According to time-dependent LDA, Li<sub>2</sub>HCl in R-3m has a main EELS peak energy (TDDFT) of 17.0 eV.
According to time-dependent r2SCAN, LiCl in P6<sub>3</sub>/mmc has a main EELS peak energy (TDDFT) of 19.5 eV.
At the time-dependent r2SCAN level, LiAlS<sub>2</sub> in R-3m shows a main EELS peak energy (TDDFT) of 19.4 eV.
At the time-dependent LDA level, Li<sub>2</sub>BeSiS<sub>4</sub> in I-42m shows a main EELS peak energy (TDDFT) of 19.1 eV.